DFT results

Ru2FeNi (C2/m), +2.4% biaxial strain in the (001) plane / PBE / density of states N(E) averaged over approximately E_F ± 0.2 eV: 1.207 states/eV per atom / ⟨v_F⟩: 3.428 10⁵ m/s / spin polarisation near the Fermi level: -7.73 % / maximum spin magnetic moment on a single atom: 2.203 μB
Ti2Mo2CN (I-4m2) / LDA / ΔE_f: -0.84 eV/atom